trigonal Bi2Te in P-3m1, same cell size and shape as Bi2Se by PBE+D3 → density of states within about 0.4 eV of the Fermi level 0.423 states/eV per atom
trigonal TaSi5C6 in P3m1, (0001)-plane biaxial strain: +3% by GFN1-xTB (tight binding) → density of states within about 0.4 eV of the Fermi level 0.217 states/eV per atom, energy relative to the unstrained cell 27.01 meV/atom, mean in-plane stress, positive in tension 11.79 GPa
tetragonal Zn8PtV3 in P4/mmm by DFT (PBEsol) (remark: not the ground state) → density of states within about 0.4 eV of the Fermi level 0.665 states/eV per atom, spin polarisation near the Fermi level 14.49 %, largest spin moment on one atom 1.156 μB
Si2GeSn in Cm by DFT (PBE) → density of states within about 0.4 eV of the Fermi level 0.088 states/eV per atom
trigonal Al2Nb3Hf3C4 in P-3m1 by revPBE → density of states within about 0.4 eV of the Fermi level 0.315 states/eV per atom
cubic MnS2 in Pa-3, magnetic moments reversed on every other (001) plane by DFT (PBEsol) → density of states within about 0.4 eV of the Fermi level 0.700 states/eV per atom, largest spin moment on one atom 1.223 μB, energy relative to the ferromagnetic start 11.21 meV per Mn atom [lab value: MnS2 (pyrite, Pa-3): ordered moment = 5 μB (for Mn)]
orthorhombic NiHfSi2 in Pmm2, P = 10 GPa by DFT (PBE) → density of states within about 0.4 eV of the Fermi level 0.391 states/eV per atom
monoclinic Sn2W2S3Se5 in Pm by DFT (PBE) → density of states within about 0.4 eV of the Fermi level 0.379 states/eV per atom
MnFeNi6 in P4/mmm by WC → density of states within about 0.4 eV of the Fermi level 0.897 states/eV per atom, spin polarisation near the Fermi level -17.70 %, largest spin moment on one atom 3.099 μB
RuVNi2Si8 in P4/mmm by DFT (PBE) → density of states within about 0.4 eV of the Fermi level 0.444 states/eV per atom, spin polarisation near the Fermi level 19.45 %, largest spin moment on one atom 1.183 μB
hexagonal MoTi2C2Si in P63mc by PW91 → density of states within about 0.4 eV of the Fermi level 0.358 states/eV per atom
tetragonal Fe in I4/mmm by DFT (PBE) → density of states within about 0.4 eV of the Fermi level 1.281 states/eV per atom, largest spin moment on one atom 1.588 μB [lab value: Fe (γ, Fm-3m): ordered moment = 0.7 μB (for Fe, neutron diffraction)]
orthorhombic CuSe in Cmcm, +2.25% strain along the [001] axis, no transverse cell relaxation by MS2 → density of states within about 0.4 eV of the Fermi level 0.350 states/eV per atom
Ga3N2P in P3m1, -1.2% biaxial strain in the (0001) plane by DFT (r2SCAN) → density of states within about 0.4 eV of the Fermi level 0.048 states/eV per atom, energy relative to the unstrained cell 3.989 meV/atom, mean in-plane stress, positive in tension -3.716 GPa
orthorhombic NiCo3Si8 in Cmmm by BLYP → density of states within about 0.4 eV of the Fermi level 0.272 states/eV per atom
monoclinic ordered TiSi0.625Ge0.375 in Pm by DFT-LDA → density of states within about 0.4 eV of the Fermi level 0.586 states/eV per atom
ZrHfSi2 in Pm, on the lattice of ZrTiSi2 by DFT (PBEsol) → density of states within about 0.4 eV of the Fermi level 0.264 states/eV per atom
monoclinic V3MoO8 in Cm, P = 12 GPa by DFT (r2SCAN) → density of states within about 0.4 eV of the Fermi level 0.359 states/eV per atom
tetragonal NbVO4 in P-421m, same cell size and shape as TaNbO4 by DFT (PBEsol) → density of states within about 0.4 eV of the Fermi level 0.430 states/eV per atom, spin polarisation near the Fermi level 86.07 %, largest spin moment on one atom 1.397 μB
tetragonal CrN in I4/mmm, (001)-plane biaxial strain: -1.2% by PW91 → density of states within about 0.4 eV of the Fermi level 0.601 states/eV per atom, largest spin moment on one atom 1.922 μB [lab value: unstrained CrN (NaCl type): ordered moment = 2.4 μB (for Cr, low temperature, neutron diffraction)]
monoclinic ReMoS3Se in Pm, (001)-plane biaxial strain: +3% by DFT (r2SCAN) → density of states within about 0.4 eV of the Fermi level 0.426 states/eV per atom
AlCu in R-3m by PBE+D3(BJ) → density of states within about 0.4 eV of the Fermi level 0.324 states/eV per atom
hexagonal Ge5C in P-62m, (0001)-plane biaxial strain: +1% by DFT-LDA → density of states within about 0.4 eV of the Fermi level 0.083 states/eV per atom
W2MoTaSe8 in P3m1, at 4 GPa by r²SCAN+rVV10 → density of states within about 0.4 eV of the Fermi level 0.190 states/eV per atom